First-principles data

SnSi2Ge (Cm, monoclinic) by vdW-DF3-opt2 → ΔE_mix vs. Cm SnSi3 and Cm SnGe3 10.32 meV atom⁻¹